Computed values

[r2SCAN+rVV10] CoSi2(111) (Si/Co/Si trilayer termination) + 3.6 Br/nm² (adsorbed on the bare surface), removal of one surface atom as Co(g), 1.10 nm² slab cell (remark: not checked against measurements; an upper bound): removal energy (at the easiest site found, with any ligands taken from the surface) = 6.13 eV
[rev-vdW-DF2//r2SCAN+rVV10] initially bare Au(100), after adsorbing 5.9 H per nm², removal of one surface atom as Au(g), 1.34 nm² cell (remark: not checked against measurements; an upper bound): removal energy (at the easiest site found, with any ligands taken from the surface) = 3.96 eV
[rev-vdW-DF2//r2SCAN+rVV10] rearranged form of amorphous Si3N4 with F and NH, after replacing 1.7 N per nm² by 3 F each, removal of one surface atom as SiF4(g), 1.16 nm² cell (remark: not checked against measurements; a rebuilt layer, which a real surface needn't reach; an upper bound; one patch of a glass that a learned potential made): removal energy (at the easiest site found, with any ligands taken from the surface) = 2.73 eV
[RPBE//r2SCAN+rVV10] H-covered ZrN(100) at a coverage of 4.8 H atoms/nm², starting from the clean surface, removal of one surface atom as Zr(g), 0.84 nm² slab cell (remark: not checked against measurements; a rebuilt layer, which a real surface needn't reach; an upper bound): removal energy (at the easiest site found, with any ligands taken from the surface) = 8.52 eV
[r2SCAN+rVV10] S-covered TiN(100) at a coverage of 16.8 S atoms/nm², starting from the clean surface, removal of one surface atom as Ti(g), 0.71 nm² slab cell (remark: not checked against measurements; a rebuilt layer, which a real surface needn't reach; an upper bound; the slab may be too thin): removal energy (at the easiest site found, with any ligands taken from the surface) = 10.71 eV
[RPBE//r2SCAN+rVV10] reconstructed alpha-cristobalite SiO2(101) slab with NH2, 4.9 HF per nm² adsorbed, removal of one surface atom as H2O(g), 1.63 nm² slab cell (remark: not checked against measurements; an upper bound; the surface is metastable, as it has a lower form): removal energy (at the easiest site found, with any ligands taken from the surface) = 3.73 eV
[RPBE//r2SCAN+rVV10] HBr/anatase-TiO2(001) (coverage 10.9 nm⁻², clean starting surface), removal of one surface atom as TiBr4(g), 1.28 nm² slab cell (remark: not checked against measurements; a lower structure may exist; a rebuilt layer, which a real surface needn't reach; an upper bound; the starting surface has a lower form): removal energy (at the easiest site found, with any ligands taken from the surface) = -1.12 eV
[RPBE//r2SCAN+rVV10] clean Rh(100) surface after uptake of 27.9 H atoms/nm², removal of one surface atom as Rh(g), 1.15 nm² slab cell (remark: not checked against measurements; an upper bound; r2SCAN+rVV10's magnetism here may be an artefact): removal energy (at the easiest site found, with any ligands taken from the surface) = 6.63 eV
[HSE06//r2SCAN+rVV10] pristine p(2×2)-reconstructed Si0.5Ge0.5(100) slab with tilted dimers after H adsorption at 8.2 per nm², removal of one surface atom as SiH4(g), 1.23 nm² slab cell (remark: not checked against measurements; a rebuilt layer, which a real surface needn't reach; an upper bound; one random arrangement of the alloy): removal energy (at the easiest site found, with any ligands taken from the surface) = 3.88 eV
[HSE06//r2SCAN+rVV10] O-covered InP(110) at a coverage of 2.0 O atoms/nm², starting from the clean surface, removal of one surface atom as InO(g), 1.47 nm² slab cell (remark: not checked against measurements; a rebuilt layer, which a real surface needn't reach; an upper bound; its electronic state is in doubt): removal energy (at the easiest site found, with any ligands taken from the surface) = 7.28 eV
[HSE06//r2SCAN+rVV10] rearranged form of fluorinated hexagonal La2O3(0001), with F, after replacing 3.3 O per nm² by 2 F each, removal of one surface atom as LaF3(g), 1.20 nm² cell (remark: not checked against measurements; a rebuilt layer, which a real surface needn't reach; an upper bound; the slab may be too thin): removal energy (at the easiest site found, with any ligands taken from the surface) = 3.91 eV
[rev-vdW-DF2//r2SCAN+rVV10] mono-H-terminated Ge(100)-(2×1) (one H bonded to each dimer atom) following adsorption of 2.3 HF per nm², removal of one surface atom as GeF2(g), 1.28 nm² slab cell (remark: not checked against measurements; a rebuilt layer, which a real surface needn't reach; an upper bound): removal energy (at the easiest site found, with any ligands taken from the surface) = 1.10 eV